Computed values

crystal; symmetry; functional; calculated band gap E_g [eV]
Cd5OTe4; I-4m2, #119; PBE0; 1.78
InAl3N3As; Cm, #8; HSE06; 0.00